Computed values

Calculations on an ordered monolayer of the carboxylic acid C13H10O2 (R-COOH → RCOO* + ½ H2, R = biphenyl-4-yl) on bare (100) surface of TiN (packing density 4.48 molecules/nm², 2 per supercell) with rev-vdW-DF2 yield a mean molecule–substrate bond count of 2 per molecule and a mean bond length between adsorbate O and surface Ti of 2.06 angstrom.
With rev-vdW-DF2, we obtain for an ordered monolayer of the amine C6H7N (R-NH2 → RNH2*, R = phenyl) on clean copper (111) surface (packing density 3.64 molecules/nm², 1 per supercell) a mean molecule–substrate bond count of 1 per molecule and a N–Cu adsorption bond length (N of the molecule, Cu of the surface) of 2.25 angstrom.